Computed values

[r²SCAN+rVV10] Pca2_1 HfO2 (001) slab in vacuum (6 cation layers), 1×2 slab, polar c axis, OH⁻ and H⁺ adsorbed on the positive and negative faces respectively (2 each), 2 Dy-for-Hf substitution and 1 O vacancy, counts per 52 Å² cell, dopants mid-slab (remark: not checked against measurements; the doped film is only metastable): solution energy (taking up bixbyite Dy2O3 and giving off monoclinic HfO2) = -0.118 eV per Dy